Computed values

Q: What does MACE-MPA-0 (machine-learned potential) give for BeMg3Te4 (I-42m)?
A: The elastic tensor component C44 is 22.78 GPa, the polycrystalline Poisson's ratio ν (Hill average) is 0.346, the vL (polycrystal) is 4.138 km s⁻¹, the shear sound speed (polycrystalline) is 2.006 km s⁻¹ and the Debye temperature from elastic constants is 213.4 K.